Relaxed structures from a DFT study of HCOOH adsorbed on Mo(110) precovered with 2.7 CH2CHCH2 per nm²

They can include metastable forms and reference structures, such as a clean host or a free molecule. Learned potentials proposed many of the starting structures, and made any amorphous part.

A slab (C10H17Mo64O2), relaxed in rev-vdW-DF2 with the first 32 atoms held:
93
Lattice="10.9074 0 0 -3.6358 10.2836 0 0 0 22.5" pbc="T T F"
Mo 0 0 6
Mo 2.727 0 6
Mo 5.454 0 6
Mo 8.181 0 6
Mo -0.909 2.571 6
Mo 1.818 2.571 6
Mo 4.545 2.571 6
Mo 7.272 2.571 6
Mo -1.818 5.142 6
Mo 0.909 5.142 6
Mo 3.636 5.142 6
Mo 6.363 5.142 6
Mo -2.727 7.713 6
Mo 0 7.713 6
Mo 2.727 7.713 6
Mo 5.454 7.713 6
Mo 0.909 1.285 8.226
Mo 3.636 1.285 8.226
Mo 6.363 1.285 8.226
Mo 9.089 1.285 8.226
Mo 0 3.856 8.226
Mo 2.727 3.856 8.226
Mo 5.454 3.856 8.226
Mo 8.181 3.856 8.226
Mo -0.909 6.427 8.226
Mo 1.818 6.427 8.226
Mo 4.545 6.427 8.226
Mo 7.272 6.427 8.226
Mo -1.818 8.998 8.226
Mo 0.909 8.998 8.226
Mo 3.636 8.998 8.226
Mo 6.363 8.998 8.226
Mo 2.72 0.015 10.449
Mo 0.907 5.137 10.444
Mo -1.799 5.189 10.424
Mo 1.813 10.246 10.441
Mo 8.158 0.014 10.469
Mo 10.887 0.01 10.468
Mo 1.813 2.588 10.456
Mo 4.545 2.578 10.466
Mo 7.26 2.57 10.493
Mo 9.991 2.565 10.482
Mo 3.651 5.146 10.455
Mo 6.375 5.133 10.452
Mo -2.718 7.727 10.473
Mo 0.003 7.716 10.482
Mo 2.722 7.696 10.468
Mo 5.454 7.716 10.487
Mo 3.671 1.253 12.576
Mo 6.332 1.281 12.59
Mo 2.737 3.806 12.632
Mo -0.074 3.858 12.622
Mo 8.138 3.901 12.597
Mo 4.601 6.343 12.59
Mo -0.846 6.364 12.647
Mo 1.821 6.391 12.634
Mo -1.832 9.007 12.632
Mo 0.842 9.04 12.642
Mo 6.302 9.079 12.603
Mo 9.058 1.233 12.717
Mo 0.896 1.324 12.71
Mo 5.411 3.903 12.72
Mo 7.33 6.486 12.739
Mo 3.571 8.896 12.739
O 7.57 1.663 14.318
C 2.421 2.159 14.351
C 3.314 7.15 14.361
C 7.599 8.269 14.364
C 7.527 3.048 14.538
C -0.05 2.351 14.555
H 2.566 3.27 14.636
C 8.727 6.103 14.614
H 2.317 6.612 14.612
H -2.306 8.793 14.611
C 2.212 9.336 14.613
H 0.039 3.475 14.723
H -1.201 6.68 14.715
H 1.215 8.807 14.744
H 3.304 1.587 14.752
O 6.124 3.458 14.831
H 4.138 6.5 14.764
H 6.78 8.92 14.778
C 1.161 1.602 14.851
C 7.565 6.908 14.893
C 3.357 8.508 14.895
H 5.834 0.033 15.097
H 9.955 1.981 15.063
H 8.8 5.148 15.135
H 5.674 2.723 15.302
H 8.104 3.278 15.459
H 1.162 0.779 15.57
H 6.799 6.589 15.603
H 4.135 8.82 15.595
